Computed values

| Formula | Space group | System | Functional | Remark | Surface formation energy [J m-2] |
|---|---|---|---|---|---|
| Ti3MoRh2 (1 1 0) | P4/mmm, No. 123 | film thickness 4.4 Å | LDA | doubtful: it includes the strain energy of another functional's geometry | 2.5 |
| TaCu2Al | P4/mmm | (110) surface, 6.1 Å film | GGA-PBEsol | - | 2.0 |
| InGaTe3 (0 1 0) | Cc, No. 9 | film thickness 19.2 Å | HSE12s | doubtful: it includes the strain energy of another functional's geometry | 0.3 |
| Al2BP2As (1 0 0) | I-4m2, No. 119 | film thickness 9.1 Å | HSEsol | doubtful: it includes the strain energy of another functional's geometry | 0.9 |
| CaLa2P (11-20) | R-3m, No. 166 | film thickness 8.0 Å | rMS-RPBEl | doubtful: it includes the strain energy of another functional's geometry | 0.7 |
| NaLiTe | P4/nmm | (100) surface, 9.0 Å film | WC | doubtful: it includes the strain energy of another functional's geometry | 0.4 |
| pilsenite (Bi4Te3) | - | (11-20)-oriented surface, film thickness 11.2 Å | r²SCAN | doubtful: it includes the strain energy of another functional's geometry | 0.5 |
| Ru3GeSi2 (1 1 0) | P4/mmm, No. 123 | film thickness 8.3 Å | GGA-PBEsol | - | 1.8 |
| SrAgCu (11-20) | P-6m2, No. 187 | film thickness 13.4 Å | LDA | doubtful: it includes the strain energy of another functional's geometry | 1.1 |
| orthorhombic LaTiO3 (1 0 0) | Pnma, No. 62 | film thickness 5.6 Å | GGA-PBEsol | - | 1.2 |
| YPt2In (0 1 0) | P2_1/m, No. 11 | film thickness 8.7 Å | r²SCAN | - | 1.4 |
| NpOSe (1 0 0) | P4/nmm, No. 129 | film thickness 9.5 Å | SevenNet-0 (machine-learned potential) | - | 0.8 |
| α-VIr | Cmmm | (100) surface, 5.8 Å film | r²SCAN+SOC | - | 3.3 |
| LiUO3 (11-20) | R3c, No. 161 | film thickness 5.4 Å | r²SCAN | doubtful: it includes the strain energy of another functional's geometry | 1.1 |
| VAu | P21/m | (010) surface, 6.9 Å film | HSE | doubtful: it includes the strain energy of another functional's geometry | 1.3 |
| Ag3In (10-10) | P6_3/mmc, No. 194 | film thickness 10.2 Å | HSE | doubtful: it includes the strain energy of another functional's geometry | 0.7 |